[rev-vdW-DF2] α-cristobalite SiO2(101) with 4.9 single silanols per nm², band of the bend of OH bonded to Si (the lower in wavenumber of 2 such; one mode per cell) at the reacting site after the step O-SiH3* + H2O → O-SiH2(OH)* + H2 (earlier: SiH3(NiPr2) binds at O-H and loses NiPr2 as HNiPr2), 1.6 nm² cell (remark: not checked against measurements; the product may have lower forms): infrared band strength per cell for out-of-plane polarisation = 21 km/mol
[rev-vdW-DF2] H–Si(111) (one Si–H bond per surface Si), band of the umbrella of CH3 bonded to N (mixed with the antisymmetric deformation of CH3 bonded to N; 3 modes per cell) at the reacting site after the step Si-H* + Hf(NEtMe)4 → Si-Hf(NEtMe)3* + HNEtMe, 1.2 nm² cell (remark: not checked against measurements; the product may have lower forms): infrared band strength per cell for out-of-plane polarisation = 2.2 km/mol